{"compound": "orthorhombic Si2CN4(100) on cubic In2O3(100)", "method": "r²SCAN+rVV10", "interfacial work of separation [J/m²]": 1.73, "shortest interatomic distance across the interface [Å]": 1.57, "interfacial dipole [eV]": -0.04}
{"compound": "V(110) on Al-ended Ti2AlC(0001) (211 MAX structure)", "method": "r²SCAN+rVV10", "interfacial work of separation [J/m²]": 3.90, "min(W_sep, 2γ_metal) [J/m²]": 3.90, "wetting angle θ [°]": 70, "equilibrium interface separation d_eq [Å]": 2.11}
{"compound": "R-3m Sb2Te3(0001) on P42/mnm SnO2(101)", "method": "r²SCAN+rVV10", "interfacial work of separation [J/m²]": 0.45, "shortest interatomic distance across the interface [Å]": 2.82, "interfacial dipole [eV]": -1.07}
{"compound": "tetragonal MnPt(001) on hexagonal YSi2(10-10)", "method": "r²SCAN+rVV10", "interfacial work of separation [J/m²]": 4.78, "shortest interatomic distance across the interface [Å]": 2.39, "interfacial contact potential [eV]": 0.59}
{"compound": "R-3m LaSb5O12(10-14) on F-43m InP(110)", "method": "r²SCAN+rVV10", "interfacial work of separation [J/m²]": 0.98, "shortest interatomic distance across the interface [Å]": 1.63, "interfacial dipole [eV]": -0.22}
{"compound": "tetragonal MoO2(100) on orthorhombic Cu2HgSiS4(010)", "method": "r²SCAN+rVV10", "remark": "this method failed a lab check: work of separation", "interfacial work of separation [J/m²]": 0.40}
{"compound": "tetragonal SrO2(001) on tetragonal ZrO2(001)", "method": "r²SCAN+rVV10", "interfacial work of separation [J/m²]": 1.14, "shortest interatomic distance across the interface [Å]": 2.37, "interfacial dipole [eV]": -2.51}
{"compound": "Mg(0001) on SiC(110) (zinc blende structure)", "method": "r²SCAN+rVV10", "remark": "this method failed its lab check", "interfacial work of separation [J/m²]": 2.19, "min(W_sep, 2γ_metal) [J/m²]": 1.33, "wetting angle θ [°]": 0}